Calculated properties

## W2N3 (P63/mmc), at 1.5 GPa
HSE06+D3(BJ) results
calculated band-gap energy: 0.00 eV